Simulation summary

Crystal & Symmetry & Functional & Remark & Energy of mixing from Ca2MoWO8 and Ca2WSeO8 in the P2/c structure [meV/atom] \\
\hline
Ca$_{4}$MoW$_{2}$SeO$_{16}$ & P2 & HSE12s & doubtful: it includes the strain energy of another functional's geometry & 0.051 \\